Computed values

crystal	symmetry	case	measured	method	remark	surface energy [J/m^2]
CoPtGeSi(010) surface	Pmc2$_1$	12.1 Å thick film	-	DFT (PBEsol)	-	2.01
WMo$_2$Si$_6$(001) surface	C222	19.7 Å thick film	-	RPBE	doubtful: it includes the strain energy of another functional's geometry	1.84
beta-Yb(001) surface	-	5.4 Å thick film	-	DFT (PBEsol)	doubtful: it includes the strain energy of another functional's geometry	0.61
CuPt-ordered GaP$_{0.5}$As$_{0.5}$(11$\bar{2}$0) surface	-	7.8 Å thick film	-	PBEsol+D3(BJ)	doubtful: it includes the strain energy of another functional's geometry	1.06
Ti	Fm-3m	(110) surface, 17.2 Å film	Ti (phase not stated): mean surface energy 1.69 J/m² (at melting point)	DFT (r2SCAN)	-	2.02
TiVSi$_4$(110) surface	F222	4.0 Å thick film	-	PET-OMAD-S (machine-learned potential)	-	1.93
HfTaNbC$_3$(110) surface	I4mm	9.1 Å thick film	-	rSCAN	doubtful: it includes the strain energy of another functional's geometry	1.56
ordered GeSe$_{0.5}$Te$_{0.5}$(010) surface	Cm	6.1 Å thick film	-	DFT (PBEsol)	-	0.45
Pd3Ni	C2/c	(001) surface, 8.8 Å film	-	DFT (r2SCAN)	doubtful: it includes the strain energy of another functional's geometry	1.53
ordered CdSe$_{0.5}$Te$_{0.5}$(11$\bar{2}$0) surface	P3m1	4.4 Å thick film	-	DFT (LDA)	doubtful: it includes the strain energy of another functional's geometry	0.30
ordered W$_{0.5}$Mo$_{1.5}$N(100) surface	Imm2	4.2 Å thick film	-	DFT (PBE)	-	1.98
B2 NiAl(110) surface	-	6.1 Å thick film	-	DFT (PBEsol)	doubtful: it includes the strain energy of another functional's geometry	1.85
CdO(100) surface	P4$_2$/mnm	12.2 Å thick film	CdO (Fm-3m): mean surface energy 0.5 J/m² (rough surface enthalpy from heat of dissolution of powder, heat of solution calorimetry)	SevenNet-l3i5 (machine-learned potential)	-	0.48
monoclinic AlNbO$_4$(001) surface	-	12.3 Å thick film	-	PET-OMat-S (machine-learned potential)	-	0.68
MnAs(100) surface	Pnma	5.4 Å thick film	-	DFT (PBE)	doubtful: it includes the strain energy of another functional's geometry	1.46
Au$_2$In$_3$Sn(10$\bar{1}$1) surface	R$\bar{3}$m	12.0 Å thick film	-	DFT (r2SCAN)	doubtful: it includes the strain energy of another functional's geometry	0.65
ordered Ga$_{0.5}$Al$_{0.5}$P(11$\bar{2}$0) surface	P3m1	9.6 Å thick film	-	PET-MAD-S 1.6 (machine-learned potential)	-	0.86
TiAlN2	P3m1	(11-20) surface, 7.9 Å film	-	DFT (r2SCAN)	doubtful: it includes the strain energy of another functional's geometry	1.76
Sc$_2$VN$_3$(10$\bar{1}$0) surface	P$\bar{3}$m1	5.2 Å thick film	-	DFT (LDA)	-	2.80
YPb$_3$(111) surface	Pm$\bar{3}$m	8.5 Å thick film	-	PET-OMat-S (machine-learned potential)	-	0.34
PbSn$_3$O$_8$(100) surface	Cmmm	10.2 Å thick film	-	SevenNet-0 (machine-learned potential)	-	0.90
Al$_3$PAsSb(010) surface	Cm	8.2 Å thick film	-	DFT (PBEsol)	-	0.74
ZrTiSi4	F222	(110) surface, 4.3 Å film	-	DFT (PBE)	-	1.73
ScZr$_3$Si$_4$(100) surface	Imm2	5.7 Å thick film	-	PET-MAD-S 1.6 (machine-learned potential)	-	2.28